| crystal | space group | functional | result |
|---|---|---|---|
| Cd2SeS | P-4m2 | PBEsol | average κL at room temperature 9.109 W/(m·K); κL (⊥ c, 300 K) 9.272 W/(m·K); lattice thermal conductivity in the c direction at room temperature 8.784 W/(m·K); Tr(κL)/3 at room temperature with zero isotopic mass variance 9.385 W/(m·K) |
| CsZnInBr6 | P312 | PBEsol | electron band mass 0.54 m_0 |